ZrFeIr (space group Imma) by r2SCAN meta-GGA => energy of formation -0.63 eV/atom